DFT results

[ωB97M-V/SMD//B3LYP-D4] the aqueous cleavage of the Si-Si bond of Si(OH)3-SiH3 (a cluster model of silicon) by water, 4 further explicit waters, in pure water, associative path (remark: this method missed its lab check): gas-phase electronic part of the Gibbs energy barrier at 25 °C = 38.1 kJ/mol, continuum solvation part of the Gibbs energy barrier at 25 °C = -1.0 kJ/mol, zero-point part of the Gibbs energy barrier at 25 °C = 6.2 kJ/mol, thermal enthalpy part of the Gibbs energy barrier at 25 °C = -3.4 kJ/mol, entropic (-TΔS) part of the Gibbs energy barrier at 25 °C = 52.9 kJ/mol